At the a mean-field microkinetic model on optB88-vdW//rev-vdW-DF2 (worse than guessing on published processes) level, three-step thermal ALD of Mo on the Mo(110) surface with sequential MoO2Cl2, O2 and H2 exposures (doses: 10 Pa for 2 s then 100 Pa for 10 s then 100 Pa for 10 s, with 5 s purges) (remark: this model missed its lab check; saturation is unsure, as dense layers rebuild the surface; no growth of Mo, with solid MoO2 favoured; that may be false, as this functional puts deposition too far uphill) shows a net Mo growth per cycle (100 °C) of 0.00 atoms/nm², a net Mo growth per cycle (200 °C) of 0.00 atoms/nm², a net Mo growth per cycle (300 °C) of 0.00 atoms/nm² and a net Mo growth per cycle (400 °C) of 0.00 atoms/nm².